Calculated properties

r²SCAN+rVV10 predicts that the reaction Al-O + HCl → Al-Cl + H-O of one molecule with one Al-O bond in amorphous Al2O3 (at one 1.88 Å bond picked for a low transition state, with the attacked Al bonded to 5 O, and the leaving O to 3 Al at angles of 94° and 131° to the bond) (remark: a learned potential made the glass; other bonds change too; the molecule falls apart with no barrier; the attacked bond doesn't fully break) has a zero-point contribution to the energy of reaction (referenced to the isolated molecule and pristine glass) of 0.15 eV.

r²SCAN+rVV10 predicts that the etch step HCl(g) → Cl (on 3 Y) + H (on 1 O) (HCl splitting its H-Cl bond, starting over Y and O) on fluorinated (111)-oriented bixbyite Y2O3 surface with 3.1 × 10¹⁴ bridging F atoms/cm² (1.94 nm² supercell) has a ZPE correction to the reaction energy (separated reactants → product) of 0.14 eV.

r²SCAN+rVV10 gives the reaction Br* + H* → HBr(g) (recombinative desorption) at the two atoms of one dimer (Si-Br and Ge-H) on clean Si(001)-(2×1) apart from the reaction site (surface cell area 2.36 nm²) a change in the reaction energy on including ZPE, with the products fully separated of -0.08 eV.

r²SCAN+rVV10 predicts that the reaction Cl* + H* → HCl(g) (recombinative desorption) at neighbouring atoms of two dimers in one row (Si-Cl and Si-H) on otherwise clean Si(001)-2×1, with one Sn atom in the nearest like top site that isn't bonded to the site (2.36 nm² cell) (remark: a state with two lone dangling bonds may have a lower, spin-polarized form) has a change in the reaction energy on including ZPE, with the products fully separated of -0.08 eV.